DFT results

Compound & System & Method & Remark & Result \\
\hline
amorphous phase of In-Ga-Zn-O with 2:1:2 cation stoichiometry & In atom (neighbours O at 2.03, 2.12, 2.27, 2.34 and 2.53 Å; H at 1.80 Å; nearest metal Ga at 3.08 Å; 1.8 Å from the defect) at an O vacancy with one H 3.5 Å away (charge -1; as H on metal; the missing O was bonded to 2 In and 1 Zn; the metals nearest to the vacant site are In at 1.6 Å, Zn at 1.7 Å, Zn at 1.8 Å, In at 3.6 Å and Zn at 4.0 Å) & LAK ΔSCF on r2SCAN geometries & not checked against measurements; a learned potential made the glass; metals trap two of the electrons, and in HSE06 such forms are almost never as stable as charge +1; without the cell's charged background, about 0.2 eV higher per unit of positive charge & In 3d core-level binding energy shift relative to the In average in the defect-free film 0.12 eV \\
Si(111), with one OH on each top Si atom & band of the Si-O stretch of OH bonded to Si (mixed with the motion of the slab's own bonds; the lower in wavenumber of 2 such; 7 modes per cell) at the reacting site before the step O-H* + HfCl4 → O-HfCl3* + HCl, 1.2 nm² cell & PBEsol & an idealized termination & average interatomic distance in the bonds that stretch 1.680 angstrom \\
SiO$_2$/GaN(1$\bar{1}$00) stack & O atom (bonded to 1 H at 0.97 Å, 1 Si at 1.67 Å and 1 Ga at 2.05 Å; bonded to the added H; 1.0 Å into the amorphous SiO2 from the interface) at an N vacancy with added 2 H (charge +3; 0.3 Å into the amorphous SiO2 from the interface) in a stack & r2SCAN ΔSCF on HSE06 geometries & atoms' shifts narrowly missed their lab check; one small model of the interface; atoms move off their sites; the passivant doesn't stay bonded at the defect; a lower structure may be missing & O 1s core-level shift relative to the same atom in the defect-free structure 4.51 eV \\
amorphous In-Ga mixed oxide with a molar In-to-Ga ratio of 2:1 & O atom (bonded to 3 In and 1 Ga; 3.72 Å from the defect) at interstitial H (charge +1; as a hydroxyl; nearest metals In at 2.5 Å, In at 2.7 Å, Ga at 2.7 Å, In at 2.7 Å and In at 2.9 Å) & r²SCAN & such values missed their lab check; a learned potential made the glass & ¹⁷O quadrupolar coupling constant C_Q -2.63 MHz; electric field gradient asymmetry parameter 0.31 \\
(2×1) phase of H-covered Ge(001) & reaction GeCl2(g) + H* → GeHCl2* (insertion in a surface bond) at a surface Ge atom, in-plane supercell area 2.56 nm² & transition-state theory on rev-vdW-DF2//r2SCAN+rVV10 & not checked against measurements & lg(r/s⁻¹) per free surface site, gas → TS, 1 Torr, 300 °C -3.9; lg(r/s⁻¹) per free surface site, gas → TS, 1 Torr, 400 °C -3.1; lg(r/s⁻¹) per free surface site, gas → TS, 1 Torr, 500 °C -2.5; log k (base 10, s⁻¹) referenced to the adsorbed state, T = 300 °C 2.5; log k (base 10, s⁻¹) referenced to the adsorbed state, T = 400 °C 4.0; log k (base 10, s⁻¹) referenced to the adsorbed state, T = 500 °C 5.2 \\
HF$_2$⁻-induced Si–Si cleavage of SiF$_3$-SiH$_2$SiH$_3$ in water (cluster model for Si) & 3 added explicit waters, c(etchant) = 1 mol/L, along the associative path & LC-ωPBE-D3(BJ)/SMD//B3LYP-D4 & this method missed its lab check; no saddle was found, so a constrained structure stands in for it & activation free energy from the separated reactants to the first transition state (Si–F bond formation) at 25 °C 31.2 kJ/mol \\
m-HfO$_2$(001) on a-SiO$_2$ & added N atom (bonded to 1 O at 1.36 Å and 1 Si at 1.80 Å with an angle of 98°; 0.3 Å into the amorphous SiO2 from the interface) at an O vacancy with added N (charge +2; spin moment 1 μB; 0.3 Å into the amorphous SiO2 from the interface) in a stack & HSE06 & one small model of the interface; includes a wider rearrangement of the stack; atoms move off their sites & ground-state N partial charge from intrinsic atomic orbitals -0.34 e \\
TaO(OH)$_2$-OTaO(OH)$_2$ + NH$_2$OH(aq) (Ta–O cleavage, attack via the etchant's O, Ta$_2$O$_5$ cluster model) & extra explicit waters: 3, etchant: 1 M, path: new group binds to the metal first & LC-ωPBE-D3(BJ)/SMD//B3LYP-D4 & this method missed its lab check; includes the metal's uptake of water; the metal may hold too few waters; forms with a further bridge, which can be much lower, were left out & Gibbs energy ΔG of the post-reactive complex relative to the reactants at infinite separation (25 °C) -58.9 kJ/mol \\